First-principles data

Within DFT (r2SCAN), a neutral scandium vacancy defect in CrB-type ScSi (Sc-rich chemical potentials) is found to have a formation energy of 3.38 eV.